First-principles data

crystal & case & theory & remark & Si 2p3/2 XPS peak position on a binding-energy scale zeroed at the adsorbate-free surface's vacuum level and calibrated with one measured line [eV] & XPS chemical shift of Si 2p3/2 from the substrate component [eV] \\
\hline
Si(100)-(2×1), with one Cl on each dimer atom & surface Si atom (bonded to Cl and 2 Si, and to C of the adsorbate; 1.8 Å below the adsorbate-free surface's top heavy atom) beside reacted EtCOOH (inserted into a surface Si-Si bond), coverage 0.85 per nm² & HSE06 ΔSCF on r²SCAN+rVV10 geometries & other products may be lower & 106.01 & 0.94 \\